r²SCAN predicts that Pd3BiSb [C2/m] has a L* value of 81, a colour parameter a* of 1, a yellowness (b*) of 5 and a CIELAB chroma C* of 5.